Crystal & System & experimental value & Method & Calculated E$_g$^dir [eV] \\
\hline
ecandrewsite (zinc metatitanate) & uniaxially strained by +0.5% along [0001] & unstrained ZnTiO3 (R-3): band gap 3.1 eV & r2SCAN & 3.481 \\